B2 ScAl [Pm-3m] (+4.5% biaxial strain in the (111) plane, other dimensions held) was studied in DFT (PBEsol), where its D(E) averaged from about 0.2 eV below to about 0.2 eV above E_F equals 0.484 states/eV per atom, its mean Fermi speed equals 4.466 10⁵ m/s, its strain energy equals 46.49 meV per atom and its average of the two in-plane principal stresses (tension taken as positive) equals 8.084 GPa. Within DFT (PBE), GaIn2ScO6 [#146] (+3% (0001) biaxial strain) is found to have a volume per atom of 12.5 Å³ per atom.